SnGe2SeTe2 in Immm, #71 | TPSSh | computed lowest direct bandgap 0.466 eV
CrMnCo4Al2 in P4/mmm, #123 | r2SCAN | DOS within ~0.2 eV of EF 0.655 states/eV per atom | spin polarisation near the Fermi level 73.20 % | polycrystalline shear modulus in the Voigt-Reuss-Hill approximation 112.5 GPa | aggregate Young's modulus Y (VRH) 285.1 GPa | elastic stiffness coefficient c11 390.9 GPa | elastic stiffness coefficient c12 64.24 GPa
Sn8Se5STe2 in F222, #22 | HSE06 | computed energy band gap 0.0 eV
Ge3ZnS4 in R-3m, #166 | PBEsol | minimum optical phonon frequency ω_min at the Γ point (imaginary modes negative) -51.90 1/cm